Simulation summary

1. C10H10I4N2Pt (C2/m): r2SCAN+D3(BJ) (remark: doubtful) static dielectric constant 7.0
2. Al2CdO4 (R3m, rhombohedral): r2SCAN+D3(BJ) static dielectric constant 13.2
3. H6NaO6P (P212121, orthorhombic), at 7.5 GPa: r²SCAN static dielectric constant 5.8
4. C2Ca (I4/mmm, tetragonal): GGA-PBEsol static dielectric constant 10.0
5. AgF2H (R-3m, rhombohedral): GGA-PBEsol static dielectric constant 7.2
6. BaLa2O6Sn (R-3, rhombohedral): SG4 static dielectric constant 18.9
7. GaLaO4Sr (I4mm, tetragonal): r²SCAN static dielectric constant 26.5 [experimental value: GaLaO4Sr (tetragonal): static permittivity = 22 (microwave frequencies)]
8. PbSi4O9 (C2): GGA-PBEsol static dielectric constant 12.9
9. AlCu2InO4 (P2/m, monoclinic), at 3 GPa: GGA-PBEsol (remark: doubtful) static dielectric constant 9.3
10. AsBaHMg (P4/nmm, tetragonal): GGA-PBEsol static dielectric constant 15.7
11. HgMg3S4 (R3m, rhombohedral): GGA-PBEsol (remark: doubtful) static dielectric constant 9.2
12. Cs2Au2HfSe4 (C222): GGA-PBEsol (remark: doubtful) static dielectric constant 10.0
13. LiZrRhSi (F-43m): GGA-PBEsol static dielectric constant 28.1
14. NaC9H7O7 (P-1), -1% uniaxial strain along [001]: GGA-PBEsol static dielectric constant 4.7
15. chalcopyrite GaLiTe2: GGA-PBEsol static dielectric constant 10.0
16. KTP-type O5PRbTi, at 5 GPa: GGA-PBEsol static dielectric constant 18.4 [experimental value: O5PRbTi (orthorhombic, Pna21) at ambient pressure: static permittivity = 13 (single crystal, effective value)]
17. Ca2O7P2 (C2/m, monoclinic): GGA-PBEsol static dielectric constant 7.8 [experimental value: Ca2O7P2 (α, P21/c): static permittivity = 7.8 (ceramic, microwave frequency)]
18. H8NC3Cl (P21/c), +2.4% uniaxial strain along [010]: r2SCAN+D3(BJ)-ATM static dielectric constant 4.0
19. AsLaO3 (R3m, rhombohedral): LDA (remark: doubtful: it relaxed to a cell whose proportions differ from the given one's by over 8%) static dielectric constant 8.4
20. Ba2CsP2Rb (P-4m2, tetragonal): GGA-PBEsol (remark: doubtful) static dielectric constant 12.4
21. LaNaO6Zr2 (R3, rhombohedral): GGA-PBEsol static dielectric constant 32.9
22. Bi2Ca2CsK (P4mm, tetragonal): GGA-PBEsol (remark: doubtful) static dielectric constant 13.1
23. AsMg2P3Sn2 (C2, monoclinic): GGA-PBEsol (remark: doubtful) static dielectric constant 12.6
24. CaO6SeTi (P312, trigonal): GGA-PBEsol static dielectric constant 15.0
25. BaBrCaP (R-3m, rhombohedral): GGA-PBEsol static dielectric constant 11.6
26. INaO6Pt (P312, trigonal): GGA-PBEsol static dielectric constant 7.9
27. alpha-O7Si2Y2 (P-1, triclinic), -1% uniaxial strain along [001]: GGA-PBEsol static dielectric constant 13.5
28. LaO3Sc (R-3c, rhombohedral), on the lattice of LaAlO3: GGA-PBEsol static dielectric constant 50.8 [experimental value: unstrained LaO3Sc (Pnma): static permittivity = 30 (298 K)]
29. CaCdHP (R-3m, rhombohedral): GGA-PBEsol static dielectric constant 17.3
30. low cristobalite (O2Si): GGA-PBEsol static dielectric constant 4.0 [experimental value: static permittivity = 3.81 (cristobalite, ceramic, microwave frequency)]
31. Al4GaN2P4Sb (Cm, monoclinic): GGA-PBEsol (remark: doubtful) static dielectric constant 18.8
32. KTlO (C2/m), -2.4% uniaxial strain along [010]: GGA-PBEsol static dielectric constant 10.1